DFT results

wurtzite SiC(11-20) surface (H-terminated 4.6 Å slab) was studied in PBE0@PBE, where its theoretical band gap E<sub>g</sub> equals 5.42 eV. Experimentally, bulk SiC (2H, P63mc) has a band gap of 3.2 eV. A sheet of 3R-MoS2 (space group R3m) (3 layers) was studied in HSE06@PBE, where its theoretical band gap E<sub>g</sub> equals 1.51 eV. monoclinic NaOH was studied in DFT-PBEsol, where its theoretical band gap E<sub>g</sub> equals 3.00 eV. Within DFT-PBEsol, Al3GaAs2Sb2 (space group P3m1) is found to have a theoretical band gap E<sub>g</sub> of 0.00 eV. Within DFT (LDA), zinc-blende CdTe(110) surface (11.7-Å-thick slab) is found to have a theoretical band gap E<sub>g</sub> of 1.08 eV. When bulk CdTe (F-43m) is measured, the band gap is 1.56 eV (bulk). Within DFT-HSE06, ordered Sn<sub>0.25</sub>Si<sub>0.5</sub>Ge<sub>0.25</sub> (space group #8) is found to have a theoretical band gap E<sub>g</sub> of 0.36 eV. The (100) surface of TiCrO4 (space group Pmn21) (4.4 Å film) was studied in WC, where its theoretical band gap E<sub>g</sub> equals 0.45 eV. Within DFT-PBE, Pt<sub>3</sub>Se<sub>5</sub>S (space group #146) is found to have a theoretical band gap E<sub>g</sub> of 0.00 eV. ordered Zn<sub>0.75</sub>Cd<sub>0.25</sub>Te (space group #215) was studied in B3LYP, where its theoretical band gap E<sub>g</sub> equals 2.10 eV. Within PBE0@PBE, orthorhombic-I HfO<sub>2</sub> is found to have a theoretical band gap E<sub>g</sub> of 6.59 eV. Measurements on HfO2 (phase not stated) find a band gap of 5.8 eV. ordered Ge<sub>0.5</sub>Si<sub>0.5</sub>O<sub>2</sub> (space group #20) was studied in PBE+D3, where its theoretical band gap E<sub>g</sub> equals 3.98 eV. A (10-10)-oriented surface of palladium selenide PdSe (space group #194) (13.3-Å-thick slab) was studied in DFT-PBEsol, where its theoretical band gap E<sub>g</sub> equals 0.00 eV. In experiments on bulk PdSe (P42/m), the band gap is 0.2 eV (thermal gap). Within DFT-r2SCAN, Al3P2As (space group P3m1) is found to have a theoretical band gap E<sub>g</sub> of 1.68 eV. Within DFT-PBE, GeScSbTe<sub>4</sub> (space group #160) is found to have a theoretical band gap E<sub>g</sub> of 0.34 eV. ordered Sn<sub>0.25</sub>Si<sub>0.75</sub>O<sub>2</sub> (space group #12) was studied in DFT-r2SCAN, where its theoretical band gap E<sub>g</sub> equals 4.29 eV. Within DFT-r2SCAN, an ultrathin sheet of GeAs is found to have a theoretical band gap E<sub>g</sub> of 1.75 eV.